Simulation summary

Task: estimate the PBE result for GaAl3As2N6 (space group P3m1, no. 156).
Answer: density ρ 4.121 g/cm³, mean nearest-neighbour (NN) spacing 1.930 Å, lattice parameter a 3.162 Å, unit-cell parameter c 17.90 Å and average distance from the As site to its first coordination shell 2.061 Å